First-principles data

DFT (PBEsol) predicts that calcium metaniobate (CaNb<sub>2</sub>O<sub>6</sub>) in #12 has an ε<sub>s</sub> of 16. Measurements on CaNb2O6 (Pbcn) find a static permittivity of 22.8 (298 K, component 11, at 5-500 kHz).
DFT (PBEsol) predicts that ordered Mg<sub>0.4</sub>Hg<sub>0.2</sub>Zn<sub>0.4</sub>S in #119 (at 1.5 GPa) has an ε<sub>s</sub> of 10.
DFT (PBEsol) predicts that Ti<sub>3</sub>Pt<sub>3</sub>PbSi<sub>2</sub> in #44 (remark: doubtful) has an ε<sub>s</sub> of 25.
r2SCAN meta-GGA gives K<sub>2</sub>Li<sub>2</sub>TiSe<sub>4</sub> in #21 (+2.25% shear deformation between [100] and [001]) an ε<sub>s</sub> of 11.
r2SCAN meta-GGA predicts that Zn<sub>6</sub>SnO<sub>8</sub> in #225 has an ε<sub>s</sub> of 21.
r2SCAN meta-GGA predicts that Bi<sub>2</sub>GeO<sub>5</sub> in #36 has an ε<sub>s</sub> of 33.
DFT (PBEsol) gives Al4PAs3 in R3m an ε<sub>s</sub> of 11.
DFT (PBEsol) predicts that K<sub>4</sub>OI<sub>2</sub> in #139 has an ε<sub>s</sub> of 7.
DFT (PBEsol) gives AgCs<sub>2</sub>GaF<sub>6</sub> in #164 an ε<sub>s</sub> of 7.
DFT (PBEsol) gives CsGaS<sub>2</sub> in #140 an ε<sub>s</sub> of 8.
r2SCAN meta-GGA gives ordered CaS<sub>0.75</sub>Se<sub>0.25</sub> in #123 (at 1.5 GPa) an ε<sub>s</sub> of 11.
DFT (PBEsol) gives Zn6S2TeSe3 in P1 (+1.5% uniaxial strain along [001]) (remark: doubtful) an ε<sub>s</sub> of 10.
r2SCAN meta-GGA gives CaZn3S4 in Amm2 an ε<sub>s</sub> of 9.
DFT (PBEsol) predicts that Rb<sub>2</sub>CaMgF<sub>6</sub> in #225 has an ε<sub>s</sub> of 8.
DFT (PBEsol) gives Mg2Zn3CdSe2Te4 in C2 (remark: doubtful) an ε<sub>s</sub> of 10.
DFT (PBEsol) gives K<sub>3</sub>Sc<sub>3</sub>Se<sub>2</sub>STe<sub>3</sub> in #8 (+1.6% strain along the [100] axis, no transverse cell relaxation) (remark: doubtful) an ε<sub>s</sub> of 17.
DFT (PBEsol) gives ordered ZnS<sub>0.4</sub>Se<sub>0.6</sub> in #44 an ε<sub>s</sub> of 10.
r2SCAN meta-GGA gives MgZn<sub>5</sub>GeO<sub>8</sub> in #71 an ε<sub>s</sub> of 15.
DFT (PBEsol) predicts that cuprous tetrachloroaluminate (CuAlCl<sub>4</sub>) in #82 has an ε<sub>s</sub> of 4.
r2SCAN meta-GGA gives Na<sub>2</sub>AcYSe<sub>4</sub> in #10 an ε<sub>s</sub> of 14.
r2SCAN meta-GGA predicts that Cs2LiAlCl6 in Fm-3m (at 1.5 GPa) (remark: doubtful: two programs disagree under PBEsol) has an ε<sub>s</sub> of 12.
DFT (PBEsol) predicts that ordered Mg<sub>0.25</sub>Cd<sub>0.5</sub>Zn<sub>0.25</sub>S in #111 has an ε<sub>s</sub> of 9.
DFT (PBEsol) gives ordered ZnS<sub>0.25</sub>Se<sub>0.5</sub>Te<sub>0.25</sub> in #8 (remark: doubtful) an ε<sub>s</sub> of 11.
DFT (PBEsol) gives Mg3GeC2N6 in C2/m (remark: doubtful: it relaxed to a cell whose proportions differ from the given one's by over 8%) an ε<sub>s</sub> of 14.